Computed values

Formula; Space group; Functional; Valence-band separation Ev1 − Ev2 [eV]
rhombohedral C60 polymer (C); -; r2SCAN+rVV10; 0.00
GeNb2O6; R3, no. 146; r²SCAN; 0.36
C8H15AlN4O8P2; P-1, no. 2; r2SCAN+rVV10; 0.10
Rb2LiAs; Cmcm, no. 63; r2SCAN+rVV10; 0.00
AgGa5Se8; P-42m, no. 111; r2SCAN+rVV10; 0.00
Sr(NO3)2; Fdd2, no. 43; r²SCAN; 0.00
RbAgThCl6; P-31c; r2SCAN+rVV10; 0.00
C12H19O4P; P21; r2SCAN+rVV10; 0.00
PmGaTeO6; P-31c, no. 163; r²SCAN; 0.00
Na2VPN4; I-4, no. 82; r²SCAN; 0.00
Cs2Ag2CaCl6; C2/m, no. 12; r2SCAN+rVV10; 0.04
Na3Tb2DyS6; C2/m; r²SCAN; 0.00
Na3(SeO4)F; P-43m, no. 215; r²SCAN; 0.00
Ag2SiS3; P2_1/c, no. 14; r²SCAN; 0.00
C8H16Cl2O2Pt; C2/c, no. 15; r2SCAN+rVV10; 0.00
Ca2BiRhO6; P21/c; r²SCAN; 0.00